DFT results

Formula; Case; Method; Remark; E_seg at the most favorable segregation site, relative to a substitutional site in bulk Ir (negative if bound) [eV]
Ti at the coincidence interface of Ir(111) with N-terminated WC-type TaN(0001); one solute atom per 1.02 nm², matched at 16:13 surface cells, rotated by 13.9°, TaN strained by 2.7% and 2.7%; RPBE; "not checked against measurements; an idealized interface, with no sites tried inside the TaN"; -0.89
Sn at the fcc Ir Σ5 (310)[001] symmetric tilt GB; solute coverage of one atom per 0.94 nm²; PBEsol; the same calculation in r2SCAN missed its lab check; -1.25